DFT results

When the neutral V_Cr defect in cubic HfCr2 (Fd-3m) (24-atom simulation cell) is calculated with DFT-HSE06, the density of states within about 0.4 eV of the Fermi energy is 0.683 states/eV per atom. When orthorhombic AgCuIn4 (Cccm) is calculated with DFT (LDA), the density of states within about 0.4 eV of the Fermi energy is 0.363 states/eV per atom. When cubic ordered Zr0.5Ti0.5Zn2 (F-43m) is calculated with DFT-HSE06, the density of states within about 0.4 eV of the Fermi energy is 0.313 states/eV per atom, the DOS spin polarization near EF is 1.73 % and the maximum site-projected spin moment is 1.631 μB. When the Zn_Mg defect in cubic MgNi4Sb (F-43m) (sublattice concentration 1/4) is calculated with DFT-PBEsol, the density of states within about 0.4 eV of the Fermi energy is 1.005 states/eV per atom.